According to MS-PBEl, W2MnTe4Se2 (space group P3m1) (remark: not the ground state) has a net spin moment of 0.3 μB/atom.
According to PBEsol, GdMoO4 (space group I4_1/amd, #141) has a net spin moment of 1.0 μB/atom.
According to PBEsol, MgMn2Rh3 (space group P4/mmm, #123) has a net spin moment of 1.3 μB/atom.
According to MS2, Mn2Ga3 (space group P-3m1) (-3.6% biaxial strain in the (0001) plane) has a net spin moment of 0.7 μB/atom.